Calculated properties

Task: estimate the HSE06 result for trigonal PdGeTeO6 in P-31c.
Answer: calculated Eg (direct) 3.45 eV

Q: What does r²SCAN give for orthorhombic Sc2MgO4 in Cmcm?
A: The V/N is 10.9 Å3/atom.

Task: estimate the r²SCAN result for Ni4Zn3Si in Im-3m.
Answer: formation energy -0.31 eV/atom

Q: What does HSE06 give for Rb2O3(ClO4) in Amm2?
A: The calculated energy band gap is 3.47 eV.